Calculated properties

| Crystal | Case | Theory | Remark | Result |
|---|---|---|---|---|
| amorphous InGaZnO4 | O atom (bonded to 2 In and 1 Zn; 2.78 Å from the defect) at interstitial H (charge -1; as H on metal; nearest metals Ga at 1.6 Å, Zn at 1.7 Å, In at 2.9 Å, Zn at 3.0 Å and Zn at 3.5 Å) | r²SCAN | not checked against measurements; a learned potential made the glass; usually not the lowest form at this charge; includes a lasting rearrangement of the glass; without the cell's charged background, about 0.2 eV higher per unit of positive charge; with the core hole its sign may differ | initial-state O 1s core-level binding energy shift relative to the O average in the defect-free film -0.26 eV; ΔE_B(O 1s, initial state) with respect to the same site in the defect-free cell 0.03 eV |
| a-La2Si2O7 | reaction La-O + HF → La-F + H-O of one molecule with one La-O bond, mean over 3 typical bonds | r²SCAN+rVV10 | this method missed its lab check on reaction energies; a learned potential made the glass; the search is unsure in glasses with a metal; many such bonds gave no path | reaction energy relative to the gas-phase molecule and the pristine glass (negative = exothermic) -0.76 eV |